DFT results

formula & space group & system & theory & length of the most stretched Si–Si bond at 31.5% shear strain [Å] \\
\hline
cubic nickel silicide (NiSi$_{2}$) & Fm$\bar{3}$m, cubic & fluorite structure, (001)[100] shear, other stress components relaxed & r2SCAN meta-GGA & 3.174 \\